crystal, symmetry, system, method, result
trigonal CaAg2S2 (11-20) surface, P-3m1, 6.2 Å film, GW (G0W0@r2SCAN), computed band gap 2.6 eV
CeIr2Sn2, P4/nmm, "(100) surface, 8.8 Å film", LDA, density of states within about 0.2 eV of the Fermi energy 1.166 states/eV per atom; spin polarization around the Fermi energy 13.91 %; max. atomic spin moment m_s 0.152 Bohr magnetons